Within r²SCAN+SOC, UNiBi<sub>2</sub> [P4/nmm, #129] (remark: not the ground state) is found to have a net magnetic moment of 0.52 μB per atom.